Computed values

* BaAgAl2 (space group Cmcm): DFT-r2SCAN ⟨ε2^inter⟩ (800–2500 nm) 20
* Hf-Ir-Cu compound HfIr2Cu (space group P4/mmm): DFT-r2SCAN ⟨ε2^inter⟩ (800–2500 nm) 26
* Sc-Ni-Rh compound Sc2NiRh3 (space group R-3m): DFT-r2SCAN ⟨ε2^inter⟩ (800–2500 nm) 59
* Y-Hf compound YHf (space group P-6m2): DFT-r2SCAN ⟨ε2^inter⟩ (800–2500 nm) 29
* Sr2YHfAs4 (strontium yttrium hafnium arsenide) (space group P2/m): r²SCAN+rVV10 ⟨ε2^inter⟩ (800–2500 nm) 12
* TiTeSe (space group P2/m): r²SCAN+rVV10 ⟨ε2^inter⟩ (800–2500 nm) 18
* Ti-Pt-Zn compound TiPt2Zn2 (space group C2/m): DFT-r2SCAN ⟨ε2^inter⟩ (800–2500 nm) 31
* CrMn2SbN (space group P4/mmm): DFT-r2SCAN ⟨ε2^inter⟩ (800–2500 nm) 22